Relaxed structures from a DFT study of interstitial N in Mg3CdTe4 (P-43m)

They can include metastable forms and reference structures, such as a clean host or a free molecule. Learned potentials proposed many of the starting structures, and made any amorphous part.

A periodic cell (Cd12Mg36NTe48, charge -1), relaxed in r2SCAN+rVV10:
97
Lattice="6.4584 12.9167 6.4584 6.4584 6.4584 -12.9167 -6.4584 12.9167 -6.4584" pbc="T T T"
Mg 0.128 16.244 -16.099
Te 1.826 17.898 -14.587
Mg 3.392 22.421 -13.464
Mg 3.214 16.115 -12.955
Cd 0.062 19.361 -12.922
Te 1.779 21.066 -11.464
Te 4.723 24.171 -11.417
Te 4.775 11.29 -11.321
Te 1.616 14.518 -11.314
Te -1.613 17.723 -11.327
Te 4.789 17.47 -11.098
Mg 6.407 22.551 -9.879
Mg 3.249 19.397 -9.778
Mg 0.113 22.579 -9.8
Mg 3.233 6.463 -9.686
Mg 6.439 9.71 -9.738
Mg -3.222 12.916 -9.693
Mg 3.211 12.912 -9.677
Mg 0 16.12 -9.7
Mg 3.3 25.837 -9.737
Mg 6.481 15.978 -9.512
Te 8.03 24.142 -8.186
Te 4.847 8.083 -8.105
Te 1.612 11.269 -8.087
Te 8.046 11.32 -8.147
Te -1.631 14.539 -8.089
Te 1.693 17.705 -8.145
Te 4.832 21.007 -8.148
Te 1.655 24.221 -8.142
Te 4.878 27.515 -8.135
Te 4.754 14.472 -7.953
Te 8.112 17.687 -8.029
Mg 3.236 9.665 -6.481
Mg -3.256 16.17 -6.493
Cd 0.093 19.308 -6.472
Cd 6.428 19.369 -6.477
Mg 3.232 22.604 -6.514
Mg 9.64 22.601 -6.508
Cd 6.452 25.804 -6.513
Mg 3.231 29.045 -6.491
Cd 6.469 12.85 -6.385
Cd -6.387 12.906 -6.397
Cd 0.013 12.908 -6.412
Mg 3.138 16.121 -6.356
Mg 9.732 16.107 -6.411
Mg -3.172 9.782 -6.333
Te 1.623 8.059 -4.866
Te -1.664 17.78 -4.889
Te 4.813 24.191 -4.854
Te 4.787 11.247 -4.788
Te -4.79 14.586 -4.808
Te 8.084 14.551 -4.796
Te 11.317 17.738 -4.789
Te 4.79 17.763 -4.807
Te 1.675 21.009 -4.85
Te 8.078 21.001 -4.834
Te 1.47 14.608 -4.69
Te -1.647 11.435 -4.648
Mg 3.255 6.451 -3.273
Mg -0.012 9.653 -3.262
Mg 3.16 12.935 -3.23
Mg 6.419 16.144 -3.232
Mg -3.221 19.377 -3.24
Mg 3.19 19.384 -3.168
Mg 0.061 22.566 -3.2
Mg 6.435 22.596 -3.234
Mg -0.53 15.968 -3.076
Mg -2.957 13.436 -2.981
N -2.115 15.047 -2.133
Te 1.618 4.834 -1.7
Te 4.979 8.01 -1.728
Te -1.64 8.057 -1.663
Te 1.847 11.006 -1.69
Te 1.51 17.72 -1.744
Te 8.079 17.735 -1.652
Te 4.779 14.545 -1.639
Te -1.613 21.006 -1.63
Te 4.791 21.059 -1.591
Te 1.678 24.191 -1.605
Te -0.619 14.585 -0.633
Mg 3.046 16.093 -0.065
Cd 0.015 6.447 -0.005
Mg 3.426 9.512 0.005
Cd 6.444 12.905 -0.038
Cd 0.028 19.34 0.023
Cd 6.414 19.347 -0.017
Cd 0.329 12.19 0.302
Te 1.647 8.091 1.63
Te 4.893 11.225 1.645
Te 8.087 14.538 1.613
Te 4.744 17.68 1.558
Te 1.652 21.029 1.647
Te 1.773 14.381 1.76
Mg 6.423 16.146 3.175
Mg 3.221 19.335 3.204
Mg 3.363 12.813 3.356
Te 4.892 14.551 4.879

A periodic cell (Cd12Mg36NTe48, charge -1), relaxed in r2SCAN+rVV10:
97
Lattice="6.4584 12.9167 6.4584 6.4584 6.4584 -12.9167 -6.4584 12.9167 -6.4584" pbc="T T T"
Mg 3.23 19.325 -16.135
Te 4.767 21.036 -14.558
Te 4.771 14.522 -14.52
Te 1.587 17.728 -14.537
Cd 6.46 12.916 -12.903
Mg 3.194 16.151 -12.895
Cd 0.003 19.423 -12.899
Mg 3.151 22.601 -12.861
Cd 6.441 25.806 -12.915
Te 4.817 11.261 -11.277
Te 1.595 14.522 -11.293
Te -1.639 17.738 -11.279
Te 4.748 17.861 -11.336
Te 8.076 21.031 -11.275
Te 4.781 24.199 -11.273
Te 8.078 27.462 -11.278
Te 8.086 14.54 -11.246
Te 1.465 21.131 -11.193
Mg 6.465 16.31 -9.816
Mg 6.426 9.637 -9.68
Mg -3.196 12.905 -9.696
Mg 3.184 12.871 -9.695
Mg -0.008 16.145 -9.686
Mg 3.134 19.457 -9.688
Mg 6.414 22.595 -9.677
Mg 3.042 25.759 -9.72
Mg 9.673 25.803 -9.699
Mg 6.414 29.037 -9.68
Mg 3.254 6.538 -9.567
Mg 0.109 9.72 -9.573
Te 8.282 11.218 -8.33
Te 4.75 14.735 -8.341
Te -1.61 14.523 -8.074
Te 1.685 17.686 -8.094
Te 8.092 17.797 -8.113
Te 4.796 21.007 -8.062
Te 1.526 24.065 -8.092
Te 8.067 24.186 -8.096
Te 4.736 27.41 -8.147
Te 4.776 8.245 -7.915
Te 1.804 11.23 -7.914
Cd 6.74 13.206 -7.171
Cd 0.048 6.452 -6.466
Cd -6.418 12.935 -6.477
Mg 9.798 16.282 -6.509
Cd 0.081 19.364 -6.497
Mg 9.674 22.595 -6.462
Cd 6.403 25.84 -6.49
Mg 3.233 29.052 -6.464
Mg -3.217 9.675 -6.445
Cd 0.059 12.909 -6.441
Mg -3.197 16.12 -6.435
Mg 3.237 16.058 -6.393
Cd 6.44 19.373 -6.418
Mg 3.215 22.635 -6.427
Mg 3.473 9.914 -5.907
Te 8.206 14.66 -4.965
Te -1.493 17.666 -4.867
Te 1.636 8.07 -4.782
Te -1.612 11.258 -4.815
Te 5.822 12.262 -4.771
Te -4.805 14.533 -4.806
Te 4.837 17.689 -4.798
Te 11.314 17.84 -4.774
Te 1.677 20.978 -4.798
Te 8.106 21.011 -4.787
Te 4.886 24.168 -4.774
Te 1.77 14.366 -4.729
N 4.323 10.764 -4.296
Mg 5.916 9.828 -3.378
Mg 3.383 12.353 -3.381
Mg -3.06 19.379 -3.361
Mg 0.035 22.61 -3.258
Mg 3.205 6.422 -3.19
Mg -0.019 9.626 -3.19
Mg 0.089 16.028 -3.23
Mg 6.434 15.988 -3.242
Mg 3.255 19.334 -3.198
Te 4.722 14.424 -1.663
Te 8.08 17.694 -1.668
Te -1.594 21.028 -1.657
Te 1.628 4.779 -1.592
Te 4.78 8.028 -1.565
Te 1.574 11.22 -1.569
Te 1.638 17.706 -1.615
Te 4.848 21.01 -1.626
Te 1.66 24.193 -1.637
Mg 3.217 9.668 0.037
Cd 6.471 12.92 -0.049
Cd -0.008 12.978 -0.044
Mg 3.269 16.095 -0.01
Te 4.832 11.284 1.637
Te 8.106 14.534 1.636
Te 4.839 17.737 1.621
Mg 3.24 12.94 3.201
Mg 6.467 16.14 3.216
Te 4.829 14.558 4.817

A periodic cell (Cd6Mg18NTe24, charge -2, atomic moments summing to 0.7 μB), relaxed in r2SCAN+rVV10 with forces of up to 0.21 eV/Å left:
49
Lattice="6.4584 -6.4584 6.4584 6.4584 -6.4584 -6.4584 6.4584 12.9167 0" pbc="T T T"
Te 8.235 -4.683 -4.991
Te 11.384 4.825 -4.907
Te 7.993 1.795 -4.681
Te 11.287 -1.653 -4.513
Mg 9.66 -6.422 -3.356
Mg 13.03 3.176 -3.363
Mg 6.537 -3.228 -3.343
Mg 9.83 6.45 -3.277
Mg 9.645 0.119 -3.19
Te 8.126 -8.095 -1.707
Te 11.252 -4.88 -1.679
Te 4.918 -4.797 -1.682
Te 14.676 -1.727 -1.689
Te 8.047 -1.599 -1.676
Te 11.37 1.704 -1.673
N 4.847 4.498 -1.664
Te 4.839 1.519 -1.64
Te 8.454 4.774 -1.61
Mg 3.563 3.675 -0.308
Cd 6.157 5.841 -0.329
Cd 13.034 -0.005 -0.194
Mg 9.657 -3.236 -0.129
Mg 9.697 -9.695 -0.04
Cd 6.49 -6.488 -0.033
Cd 0.106 0.074 -0.021
Mg 9.646 9.583 -0.018
Cd 12.881 -6.32 0.136
Mg 16.172 -3.322 0.052
Cd 6.517 0.049 0.074
Mg 9.756 3.082 0.14
Te 11.36 -1.654 1.297
Te 8.013 7.922 1.469
Te 11.236 -8.104 1.634
Te 8.09 -4.793 1.618
Te 4.768 -1.672 1.557
Te 14.595 1.579 1.607
Te 11.379 4.785 1.653
Te 8.265 1.417 1.78
Mg 9.66 6.439 3.114
Mg 9.662 -6.466 3.231
Mg 6.35 -3.245 3.201
Mg 6.57 3.079 3.222
Mg 12.933 3.12 3.261
Mg 12.666 -2.798 3.533
Mg 10.11 -0.757 3.628
Te 11.27 1.561 4.827
Te 14.552 4.775 4.8
Te 11.232 8.024 4.789
Te 7.773 -1.634 4.888

A periodic cell (Cd6Mg18NTe24, charge +1, atomic moments summing to 1.2 μB), relaxed in r2SCAN+rVV10 with forces of up to 0.18 eV/Å left:
49
Lattice="6.4584 -6.4584 6.4584 6.4584 -6.4584 -6.4584 6.4584 12.9167 0" pbc="T T T"
Te 11.214 4.754 -4.947
Te 8.025 -4.916 -4.776
Mg 12.928 3.277 -3.361
Mg 9.582 -0.084 -3.296
Mg 9.658 6.359 -3.28
Mg 9.721 -6.422 -3.17
Mg 6.501 -3.274 -3.126
Te 14.626 -1.764 -1.812
Te 11.215 1.673 -1.806
Te 7.887 4.687 -1.821
Te 14.578 4.778 -1.676
Te 11.22 8.024 -1.658
Te 4.674 1.473 -1.567
Te 11.235 -4.716 -1.502
Te 8.227 -1.732 -1.5
Cd 13.495 0.522 -0.746
Mg 9.869 -9.582 -0.067
Cd 6.506 -6.454 -0.081
Mg 16.089 -3.392 -0.051
Mg 9.561 3.14 -0.069
Cd 6.413 6.397 -0.093
Cd 12.9 -6.431 -0.013
Cd 6.477 -0.087 -0.031
Mg 9.66 9.653 -0.01
Mg 3.146 3.128 0.062
Mg 9.908 -3.045 0.433
Te 14.688 1.745 1.547
Te 11.274 4.746 1.45
Te 8.11 -4.846 1.625
Te 4.782 -1.649 1.636
Te 4.799 4.765 1.593
Te 8.04 8.015 1.567
Te 11.365 -8.091 1.706
Te 14.396 -4.76 1.698
Te 12.272 -0.662 1.724
Te 8.171 1.426 1.658
N 10.874 -2.074 2.038
Mg 12.306 -3.314 3.08
Mg 9.622 -0.64 3.068
Mg 6.417 3.081 3.146
Mg 12.795 3.141 3.149
Mg 9.739 6.386 3.055
Mg 9.573 -6.587 3.226
Mg 6.377 -3.33 3.182
Te 11.143 1.387 4.635
Te 14.437 4.68 4.789
Te 11.226 7.992 4.77
Te 7.955 -1.795 4.889
Cd 12.906 6.413 6.413

A periodic cell (Cd6Mg18NTe24, atomic moments summing to 0.6 μB), relaxed in r2SCAN+rVV10 with forces of up to 0.17 eV/Å left:
49
Lattice="6.4584 -6.4584 6.4584 6.4584 -6.4584 -6.4584 6.4584 12.9167 0" pbc="T T T"
Te 11.204 4.824 -4.873
Te 8.029 -4.912 -4.779
Te 11.251 -1.701 -4.827
Mg 12.924 3.286 -3.351
Mg 9.587 -0.057 -3.277
Mg 9.75 -6.41 -3.182
Mg 9.585 6.408 -3.244
Mg 6.499 -3.258 -3.134
Te 14.781 -1.831 -1.927
Te 11.251 1.669 -1.796
Te 7.883 4.696 -1.784
Te 8.155 -8.137 -1.695
Te 4.691 1.509 -1.588
Te 11.225 8.045 -1.648
Te 11.253 -4.71 -1.51
Te 8.23 -1.742 -1.505
Cd 13.5 0.313 -0.82
Cd 6.509 -6.49 -0.104
Cd 6.49 -0.056 -0.055
Mg 9.555 3.15 -0.082
Cd 6.409 6.399 -0.061
Mg 9.816 -9.633 -0.03
Cd 12.918 -6.434 -0.019
Mg 16.101 -3.35 0.037
Mg 9.655 9.669 -0.007
Mg 3.15 3.141 0.056
Mg 9.892 -3.093 0.457
Te 11.318 4.705 1.437
Te 12.032 -0.614 1.477
Te 14.611 1.687 1.513
Te 8.075 -4.892 1.627
Te 4.803 -1.636 1.621
Te 8.061 8.027 1.592
Te 11.347 -8.099 1.691
Te 14.372 -4.753 1.725
Te 8.185 1.423 1.655
N 10.76 -2.138 2.076
Mg 9.816 6.393 3.007
Mg 12.316 -3.218 3.051
Mg 9.75 -0.567 3.13
Mg 6.457 3.072 3.131
Mg 9.581 -6.587 3.241
Mg 6.409 -3.301 3.183
Mg 12.757 3.04 3.178
Te 11.105 1.449 4.8
Te 14.421 4.667 4.779
Te 11.242 8.019 4.766
Te 7.981 -1.764 4.882
Cd 12.894 6.412 6.41

A periodic cell (Cd12Mg36NTe48, charge -3), relaxed in r2SCAN+rVV10:
97
Lattice="6.4584 12.9167 6.4584 6.4584 6.4584 -12.9167 -6.4584 12.9167 -6.4584" pbc="T T T"
Te 1.368 21.032 -17.676
Mg 0.104 16.207 -16.115
Te 1.813 17.875 -14.73
Te 4.854 14.462 -14.478
Te 4.835 27.503 -14.485
Te 4.814 21.016 -14.286
Cd 0.109 19.339 -13.069
Mg 3.218 16.206 -13.027
Mg 3.265 9.71 -12.891
Cd 0.03 12.945 -12.907
Mg -3.195 16.172 -12.896
Cd 6.465 19.364 -12.823
Mg 3.213 22.619 -12.819
Te -1.579 17.809 -11.354
Te 1.704 14.581 -11.335
Te 8.058 14.55 -11.258
Te 1.607 20.978 -11.251
Te 4.835 24.249 -11.25
Te 8.05 27.405 -11.298
Te 4.766 11.341 -11.228
Te 4.804 17.695 -11.25
Mg 0.033 16.179 -9.793
Mg 3.249 6.487 -9.66
Mg 6.453 16.139 -9.671
Mg 3.218 19.351 -9.686
Mg -0.001 22.575 -9.676
Mg 6.474 22.625 -9.703
Mg 3.259 25.869 -9.661
Mg 6.348 9.72 -9.627
Mg 0.041 9.768 -9.584
Mg 3.119 12.896 -9.6
Mg 9.656 12.977 -9.612
Te -1.628 14.576 -8.405
Te 4.837 14.536 -8.102
Te 1.637 17.732 -8.076
Te 8.1 17.755 -8.074
Te 4.842 21.005 -8.127
Te 1.648 24.202 -8.093
Te 8.115 24.202 -8.091
Te 4.862 27.513 -8.087
Te 4.749 8.131 -8.007
Te 8.077 11.275 -8.045
Te 1.475 11.434 -7.915
Mg 3.302 16.168 -6.452
Cd 12.881 19.367 -6.45
Mg 3.262 22.595 -6.473
Cd -0.003 6.49 -6.419
Mg 3.106 9.747 -6.441
Cd 6.414 12.901 -6.422
Mg 9.678 16.15 -6.41
Cd 0.018 19.412 -6.445
Cd 6.495 19.437 -6.428
Cd -0.36 13.275 -6.094
Mg -2.754 15.65 -6.01
N -1.625 14.523 -4.86
Te 4.864 24.169 -4.861
Te 1.689 8.018 -4.759
Te -1.604 10.959 -4.777
Te 4.824 11.234 -4.793
Te 8.067 14.547 -4.793
Te 1.942 14.55 -4.782
Te 11.261 17.72 -4.782
Te 4.878 17.786 -4.818
Te -1.656 17.99 -4.775
Te 1.697 21.032 -4.806
Te 8.115 21.071 -4.776
Mg -2.727 13.358 -3.725
Mg -0.463 15.63 -3.726
Mg 3.225 25.813 -3.304
Mg 0.079 3.292 -3.152
Mg 3.228 6.33 -3.152
Mg -3.199 6.473 -3.243
Mg 3.278 12.867 -3.157
Mg 6.448 16.156 -3.195
Mg 3.176 19.291 -3.175
Mg 0.036 22.588 -3.195
Mg 0.042 9.577 -3.146
Te 1.511 17.573 -1.796
Te 4.826 20.965 -1.674
Te 4.813 8.095 -1.643
Te 1.643 11.254 -1.562
Te 4.836 14.56 -1.585
Te 8.098 17.756 -1.617
Te 1.66 24.201 -1.613
Te 1.806 4.645 -1.476
Mg 3.17 16.216 -0.053
Cd 0.082 19.267 -0.108
Cd 0.091 6.318 -0.022
Mg 3.245 9.639 0.048
Cd 6.469 12.928 0.014
Mg 3.235 22.521 0.009
Te 8.082 14.578 1.619
Te 4.84 17.719 1.64
Te 4.856 11.261 1.656
Te 1.686 14.568 1.667
Mg 3.257 12.921 3.238
Te 4.82 14.572 4.807

A periodic cell (Cd12Mg36NTe48, charge +1, atomic moments summing to 1.2 μB), relaxed in r2SCAN+rVV10:
97
Lattice="6.4584 12.9167 6.4584 6.4584 6.4584 -12.9167 -6.4584 12.9167 -6.4584" pbc="T T T"
Mg 0.127 16.247 -16.144
Te 1.839 17.933 -14.652
Te 4.787 20.983 -13.654
Mg 3.222 16.173 -12.986
Cd 0.033 19.357 -13.002
Cd -0.004 12.938 -12.917
Mg 2.866 22.988 -12.545
Te 4.832 11.292 -11.305
Te 1.647 14.592 -11.319
Te 8.085 14.559 -11.285
Te -1.6 17.764 -11.331
Te 4.8 17.671 -11.206
Te 1.572 20.976 -11.212
Te 8.162 21.041 -11.198
Te 4.871 24.275 -11.204
Mg 6.433 9.673 -9.713
Mg 3.21 12.914 -9.741
Mg -0.017 16.144 -9.716
Mg 6.477 16.085 -9.611
Mg 9.75 19.349 -9.616
Mg 3.228 19.373 -9.629
Mg 6.453 22.607 -9.619
Mg 3.263 25.929 -9.612
Te 1.632 11.236 -8.184
Te 4.824 8.093 -8.109
Te 8.06 11.318 -8.139
Te 4.77 14.531 -8.086
Te -1.64 14.557 -8.117
Te 1.613 17.724 -8.101
Te 8.099 17.726 -8.066
Te 4.821 21.002 -8.07
Te 1.655 24.22 -8.097
Te 8.099 24.215 -8.081
Te 4.907 27.57 -8.098
Cd 0.026 12.873 -6.558
Mg -3.271 16.189 -6.552
Mg 3.232 3.257 -6.475
Mg 3.215 9.691 -6.492
Cd -6.44 12.909 -6.463
Cd 6.428 12.945 -6.46
Mg 3.202 16.149 -6.454
Cd 0.013 19.369 -6.458
Mg 9.684 22.605 -6.458
Mg 9.717 16.145 -6.433
Cd 6.452 19.355 -6.432
Mg 3.214 22.601 -6.445
Te 1.617 8.096 -4.868
Te -1.601 11.261 -4.9
Te 1.621 14.492 -4.873
Te -4.826 14.611 -4.876
Te -1.694 17.75 -4.879
Te 4.827 11.261 -4.841
Te 8.103 14.542 -4.825
Te 4.792 17.726 -4.821
Te 11.317 17.747 -4.813
Te 1.627 20.99 -4.814
Te 8.093 20.999 -4.835
Te 4.818 24.207 -4.844
Mg -2.986 13.146 -3.422
Mg -0.245 15.91 -3.402
Mg 3.234 6.467 -3.296
Mg -0.032 9.653 -3.272
Mg 3.257 12.931 -3.268
Mg 6.401 22.549 -3.262
Mg 6.418 9.711 -3.164
Mg 6.457 16.144 -3.25
Mg 3.112 19.258 -3.21
Mg 9.689 19.369 -3.242
Mg -0.004 22.613 -3.249
Mg 3.227 25.842 -3.249
N -1.619 14.529 -2.678
Te 1.604 4.859 -1.721
Te -1.646 8.085 -1.656
Te 1.667 11.238 -1.698
Te 4.818 14.555 -1.653
Te 1.42 17.55 -1.724
Te 8.084 17.743 -1.659
Te 4.745 20.947 -1.686
Te 1.634 24.203 -1.658
Te 4.81 8.062 -1.636
Te -1.63 21.019 -1.644
Mg 3.189 16.156 -0.077
Cd 0.034 19.379 -0.057
Cd 0.006 6.46 -0.023
Mg 3.25 9.657 -0.004
Cd 6.463 12.934 -0.007
Cd 6.429 19.378 -0.042
Mg 3.217 22.588 -0.04
Cd 0.386 12.541 0.367
Te 4.817 11.29 1.613
Te 8.101 14.568 1.612
Te 4.778 17.733 1.574
Te 1.64 21.005 1.615
Mg 3.249 6.485 3.208
Mg 6.431 16.155 3.17
Mg 3.229 19.363 3.208
Te 4.854 14.575 4.836

A periodic cell (Cd12Mg36NTe48, charge +3), relaxed in r2SCAN+rVV10:
97
Lattice="6.4584 12.9167 6.4584 6.4584 6.4584 -12.9167 -6.4584 12.9167 -6.4584" pbc="T T T"
N 1.794 21.187 -17.539
Mg 2.973 19.806 -16.398
Mg 0.059 16.125 -16.131
Mg 3.225 25.815 -16.148
Te 1.655 17.892 -14.697
Mg 3.253 16.262 -13.045
Cd 6.396 19.382 -12.956
Mg 3.206 9.705 -12.892
Cd -0.007 19.372 -12.947
Mg 3.237 22.607 -12.904
Cd 6.442 25.801 -12.928
Cd 6.345 12.995 -12.801
Te 1.757 14.505 -11.387
Te 4.963 11.111 -11.257
Te 8.082 14.55 -11.252
Te 4.782 17.758 -11.274
Te 1.617 20.974 -11.289
Te 4.828 24.19 -11.271
Te -1.66 17.709 -11.212
Mg 6.866 9.433 -9.938
Mg 0.163 16.093 -9.865
Mg -3.188 12.965 -9.775
Mg 3.208 6.499 -9.676
Mg 0.028 9.673 -9.704
Mg 3.346 12.851 -9.726
Mg 6.449 16.179 -9.686
Mg 3.156 19.348 -9.667
Mg -0.002 22.519 -9.666
Mg 6.44 22.566 -9.697
Mg 3.217 25.807 -9.691
Mg 9.664 25.827 -9.704
Te 4.956 8.107 -8.238
Te 8.109 11.201 -8.163
Te 1.637 11.32 -8.136
Te 4.839 14.532 -8.112
Te 8.126 17.743 -8.1
Te 4.794 20.968 -8.103
Te 1.61 24.162 -8.096
Te 8.103 24.165 -8.12
Te 4.827 27.476 -8.108
Te 1.454 17.716 -8.008
Te -1.763 14.645 -7.88
Mg -1.787 17.595 -7.607
Cd 12.37 18.853 -6.815
Mg 3.305 9.685 -6.589
Cd 6.423 12.795 -6.507
Te -4.549 14.838 -6.509
Mg 9.587 16.009 -6.483
Mg 3.227 16.093 -6.467
Cd 6.451 19.348 -6.489
Mg 3.309 22.671 -6.498
Cd 6.482 25.834 -6.528
Mg -3.195 9.673 -6.408
Cd 0.069 12.834 -6.351
Cd 0.164 19.495 -6.063
Te 1.555 8.197 -4.911
Te 4.817 17.72 -4.862
Te 8.085 20.994 -4.851
Te 4.818 11.185 -4.812
Te -1.793 11.446 -4.786
Te 8.028 14.441 -4.842
Te 1.667 14.524 -4.801
Te 11.146 17.592 -4.754
Te -1.636 17.695 -4.831
Te 4.885 24.246 -4.814
Te 1.831 21.149 -4.683
Mg 3.228 6.662 -3.436
Mg 0.044 3.265 -3.305
Mg -0.08 9.809 -3.252
Mg 6.457 16.116 -3.269
Mg 3.266 12.872 -3.222
Mg 0.038 16.122 -3.21
Mg 3.318 19.328 -3.167
Mg -0.005 22.617 -3.216
Te -1.62 8.089 -1.682
Te -1.699 14.571 -1.701
Te 8.096 17.732 -1.659
Te -1.62 20.998 -1.657
Te 1.626 11.275 -1.632
Te 4.829 14.551 -1.644
Te 1.649 17.738 -1.63
Te 4.85 21.048 -1.618
Te 1.704 24.265 -1.612
Te 4.827 7.897 -1.532
Te 1.726 4.688 -1.392
Mg 3.189 9.657 0.001
Cd 6.434 12.894 -0.036
Mg 3.24 16.136 -0.005
Mg 9.671 16.129 -0.036
Cd 6.453 19.346 -0.044
Te 4.833 11.248 1.612
Te 1.61 14.548 1.59
Te 8.088 14.546 1.611
Te 4.84 17.751 1.639
Te 1.631 20.995 1.607
Mg 3.196 12.899 3.146
Te 4.846 14.598 4.793

A periodic cell (Cd12Mg36NTe48, charge -2, atomic moments summing to 0.7 μB), relaxed in r2SCAN+rVV10:
97
Lattice="6.4584 12.9167 6.4584 6.4584 6.4584 -12.9167 -6.4584 12.9167 -6.4584" pbc="T T T"
Te 1.328 21.008 -17.657
Mg 0.094 16.204 -16.096
Te 1.81 17.868 -14.702
Te 4.84 14.479 -14.453
Te 4.795 21.045 -14.453
Te 4.841 27.517 -14.448
Mg 3.21 16.213 -12.973
Cd 0.11 19.317 -13.001
Mg 3.263 9.717 -12.876
Cd 0.025 12.961 -12.868
Mg -3.188 16.169 -12.863
Cd 6.442 19.405 -12.91
Mg 3.219 22.629 -12.87
Te 1.671 14.608 -11.266
Te 8.076 14.587 -11.264
Te -1.561 17.763 -11.274
Te 4.815 17.756 -11.268
Te 1.639 20.997 -11.26
Te 8.105 21.026 -11.267
Te 8.052 27.399 -11.268
Te 4.784 11.34 -11.221
Te 4.827 24.221 -11.243
Mg 6.463 16.183 -9.69
Mg 3.24 19.388 -9.663
Mg 9.685 19.383 -9.685
Mg 0.038 22.608 -9.675
Mg 6.476 22.624 -9.672
Mg 3.247 6.478 -9.624
Mg 6.337 9.728 -9.582
Mg 0.047 9.751 -9.576
Mg -3.197 12.92 -9.61
Mg 3.143 12.906 -9.6
Mg 9.655 13.031 -9.586
Mg 0.026 16.16 -9.64
Mg 3.265 25.864 -9.643
Te 8.079 11.303 -8.055
Te -1.61 14.572 -8.083
Te 4.859 14.557 -8.122
Te 8.098 17.764 -8.057
Te 4.847 21.03 -8.071
Te 11.257 21.039 -8.115
Te 1.663 24.22 -8.053
Te 8.095 24.21 -8.054
Te 4.862 27.514 -8.069
Te 4.771 8.1 -7.967
Te 1.652 17.784 -8.037
Te 1.52 11.405 -7.917
Mg 3.347 16.201 -6.482
Cd 12.82 19.359 -6.459
Cd 0.04 19.512 -6.45
Cd -0.013 6.48 -6.404
Mg 3.137 9.732 -6.406
Cd 6.432 12.923 -6.428
Mg 9.66 16.157 -6.388
Cd 6.512 19.451 -6.407
Mg 3.285 22.642 -6.421
Cd -0.223 13.163 -5.989
Mg -2.853 15.78 -5.835
Te -1.6 10.953 -4.809
Te 4.844 11.26 -4.789
Te 8.076 14.541 -4.77
Te 1.968 14.561 -4.796
Te 11.252 17.72 -4.755
Te 4.894 17.784 -4.801
Te -1.614 18.066 -4.754
Te 1.709 21.068 -4.769
Te 8.132 21.066 -4.752
Te 4.864 24.221 -4.775
Te 1.687 8.011 -4.74
N -1.624 14.553 -4.744
Mg -2.831 13.242 -3.75
Mg -0.33 15.77 -3.742
Mg -3.207 6.462 -3.207
Mg 6.467 16.159 -3.175
Mg 3.173 19.28 -3.184
Mg 0.016 22.603 -3.176
Mg 0.086 3.298 -3.124
Mg 3.239 6.34 -3.12
Mg 0.046 9.566 -3.129
Mg 3.327 12.884 -3.124
Te 1.512 17.579 -1.769
Te 4.818 8.142 -1.653
Te 4.824 20.948 -1.672
Te 1.639 11.28 -1.591
Te 8.104 17.748 -1.58
Te 1.639 24.202 -1.575
Te 4.869 14.571 -1.537
Te 1.808 4.658 -1.434
Cd 0.059 19.265 -0.066
Cd 0.099 6.35 0.005
Mg 3.244 9.69 0.038
Mg 3.175 16.211 -0.024
Mg 3.203 22.481 -0.013
Cd 6.514 12.944 0.081
Te 4.852 11.282 1.671
Te 8.143 14.577 1.707
Te 4.835 17.716 1.674

A periodic cell (Cd12Mg36NTe48, atomic moments summing to 0.6 μB), relaxed in r2SCAN+rVV10:
97
Lattice="6.4584 12.9167 6.4584 6.4584 6.4584 -12.9167 -6.4584 12.9167 -6.4584" pbc="T T T"
Cd 0.016 19.383 -19.34
Mg 3.239 12.887 -16.116
Mg 0.042 16.178 -16.107
Mg 3.23 25.809 -16.081
Te 1.718 17.771 -14.557
Te 4.823 14.522 -14.522
Te 4.826 27.477 -14.522
Mg 3.236 9.682 -12.884
Mg 3.246 16.142 -12.892
Cd 0.037 19.349 -12.923
Cd 6.402 19.475 -12.945
Mg 3.242 22.617 -12.901
Cd 6.436 25.862 -12.865
Te 4.846 11.271 -11.265
Te 1.644 14.527 -11.285
Te -1.632 17.733 -11.301
Te 4.848 17.745 -11.279
Te 1.662 20.987 -11.281
Te 8.034 14.51 -11.168
Te 8.089 21.003 -11.24
Te 4.817 24.212 -11.243
Te 8.099 27.455 -11.227
Mg 6.471 9.665 -9.671
Mg 3.264 12.927 -9.672
Mg 0.008 16.138 -9.715
Mg 3.249 19.36 -9.688
Mg 9.67 19.354 -9.651
Mg 0.03 22.551 -9.672
Mg 6.453 22.607 -9.666
Mg 3.211 25.842 -9.668
Mg 6.34 16.098 -9.593
Te 1.705 11.129 -8.218
Te 4.839 8.05 -8.095
Te -1.627 14.548 -8.099
Te 8.066 17.695 -8.092
Te 1.58 17.785 -8.127
Te 4.801 21.019 -8.085
Te 11.279 20.996 -8.065
Te 1.622 24.196 -8.077
Te 8.095 24.179 -8.066
Te 4.831 27.485 -8.095
Te 8.055 11.285 -8.05
Te 4.633 14.605 -7.925
Cd -0.097 12.638 -6.749
Cd 6.413 12.953 -6.468
Cd 6.428 19.344 -6.496
Cd 6.449 25.829 -6.467
Mg 3.244 9.622 -6.439
Mg -3.198 16.151 -6.424
Mg 9.683 16.154 -6.433
Cd -0.03 19.388 -6.447
Mg 3.197 22.595 -6.442
Mg 2.963 16.27 -6.261
Te 8.101 20.94 -4.863
Te 1.636 8.064 -4.806
Te -1.647 11.229 -4.818
Te 4.87 11.206 -4.834
Te -4.789 14.548 -4.803
Te 8.082 14.549 -4.82
N 1.641 15.82 -4.802
Te 11.302 17.73 -4.804
Te -1.635 17.763 -4.794
Te 4.817 17.764 -4.801
Te 1.628 20.994 -4.794
Te 4.811 24.192 -4.828
Te 1.256 13.844 -4.519
Mg 0.268 16.315 -3.352
Mg 6.447 22.527 -3.315
Mg 0.012 3.209 -3.195
Mg 3.265 6.45 -3.211
Mg -0.003 9.637 -3.211
Mg -3.114 12.991 -3.199
Mg 6.434 16.139 -3.243
Mg 9.683 19.347 -3.221
Mg 3.242 19.387 -3.192
Mg 0.011 22.601 -3.199
Mg 3.221 25.815 -3.225
Mg 3.375 12.66 -3.034
Te -1.551 14.732 -1.683
Te 1.672 4.803 -1.624
Te 4.786 8.124 -1.594
Te 4.802 14.547 -1.616
Te 8.068 17.724 -1.636
Te 4.826 21.042 -1.618
Te 1.641 24.198 -1.608
Te 1.573 11.204 -1.519
Te 1.696 17.814 -1.518
Cd 0.034 6.439 0.009
Cd 6.44 12.904 0.029
Mg 9.675 16.139 -0.005
Cd 6.443 19.378 -0.009
Mg 3.196 22.569 0.03
Mg 3.178 9.634 0.122
Mg 3.233 16.142 0.065
Te 8.093 14.536 1.646
Te 4.817 11.269 1.68
Te 4.855 17.735 1.666
